Computed values

## trigonal La2CF2 [P-3m1]
PET-MAD-S 1.6 (machine-learned potential) results
volume: 18 Å³ per atom

## monoclinic PbTl2HgBr4 [C2/m]
PET-OMat-S (machine-learned potential) results
energy of formation: -0.9 eV per atom

## tetragonal Zn2Ag2Sr [I4/mmm]
PET-MAD-S 1.6 (machine-learned potential) results
volume: 22 Å³ per atom

## Na3TaSe4 [I-42m]
PBEsol results
energy of formation: -0.9 eV per atom

## La2CdSi [Fm-3m]
MS0 results
energy of formation: -0.4 eV per atom

## tetragonal ZnCo2Sc3 [P4/mmm]
PBEsol results
lattice constant a: 3.103 Å
lattice constant c: 9.789 Å
density: 5.605 g/cm³
mean distance to the nearest neighbour: 2.692 Å
mean distance from Co to its 8 nearest neighbours: 2.672 Å

## tetragonal Rb2SeCl4IBr [I4mm]
HSE06 results
calculated smallest direct gap: 2.821 eV

## trigonal HgCd5Se4Te2 [P3m1], +3% uniaxial strain along [11-20]
MACE-MPA-0+D3(BJ) (machine-learned potential) results
remark: without LO-TO splitting
top optical phonon: 181 cm⁻¹

## tetragonal AgSr2LiO4 [P4/mmm], -3% uniaxial strain along [001]
HSEsol results
remark: without LO-TO splitting
top optical phonon: 615 cm⁻¹

## rhombohedral Al2CaB2O7 [R32]
MACE-MPA-0 (machine-learned potential) results
bulk modulus: 99 GPa

## tetragonal NaRbTe [P4/nmm]
PBEsol+D3 results
volume: 36 Å³ per atom

## fluorite-type SrCl2 [Fm-3m], -1.6% uniaxial strain along [110]
MACE-MPA-0+D3(BJ) (machine-learned potential) results
lowest optical phonon at the zone centre (negative if imaginary): 131.3 cm⁻¹